DFT results

Within DD-PBE0, monoclinic Be2TeO [Cm] is found to have a computed band gap of 3.17 eV.
monoclinic ordered In0.5Al0.25Ga0.25Te [Cm] was studied in r2SCANh, where its computed band gap equals 1.06 eV.
Within vdW-DF, rhombohedral NaMoCl6 [R-3] is found to have a computed band gap of 0.00 eV.
Within HSE06 hybrid DFT, rhombohedral ordered BiInS0.5Te2.5 [R3m] is found to have a computed band gap of 0.49 eV.
φ-AgIn2 [I4/mcm] was studied in r2SCAN+SOC, where its computed band gap equals 0.00 eV. Experimentally, it has a band gap of 0 eV (C16, a metal, no gap).
Within r2SCAN meta-GGA, orthorhombic CsSnH [Ama2] (+1.5% shear strain between [010] and [100]) is found to have a computed band gap of 0.84 eV.
Within r2SCAN+D3(BJ)-ATM, triclinic Ca2ScWS3O3 [P1] (remark: doubtful: a missing or small moment may come from starting with too little spin, or none) is found to have a computed band gap of 0.00 eV.
Within HSE06 hybrid DFT, Ca2Ni3As [R-3m] (on the lattice of Ca2Rh3As) is found to have a computed band gap of 0.00 eV.
rhombohedral ordered Ca2AsBr0.5I0.5 [R-3m] (on the lattice of Sr4As2BrI) was studied in r2SCAN0+SOC, where its computed band gap equals 3.15 eV.
rhombohedral SrNiF6 [R-3m] (at 16 GPa) was studied in DFT (PBEsol), where its computed band gap equals 1.30 eV.
Within HISS, tetragonal BaPt2As [I-42d] (at 1 GPa) is found to have a computed band gap of 0.00 eV.
Within HSE06 hybrid DFT, orthorhombic ordered Ga0.25Al0.75Sb0.75As0.25 [Pmm2] is found to have a computed band gap of 1.20 eV.
LaScS2 [R3m] was studied in HSE06 hybrid DFT, where its computed band gap equals 0.00 eV.
Within WC, rhombohedral PdPt2Sb2 [R-3m] (+2% uniaxial strain along [1-100]) is found to have a computed band gap of 0.00 eV.
Within DFT (PBEsol), tetragonal TiNiCo5 [P4/mmm] is found to have a computed band gap of 0.00 eV.
Within DFT-LDA, trigonal CaMg2Sb2 [P-3m1] is found to have a computed band gap of 0.66 eV.